First-principles data

| formula | space group | functional | formation energy [eV per atom] |
|---|---|---|---|
| Zn3SiO5 | P21 | r²SCAN | -2.1 |
| V2CO | R-3m | r²SCAN | -1.3 |